- cesium europium chromium oxide (CsEuCr<sub>2</sub>O<sub>8</sub>) [P-3m1]: DFT (r2SCAN) quadrupole coupling size (Cr) 1.11 MHz, highest NQR line (Cr) 0.553 MHz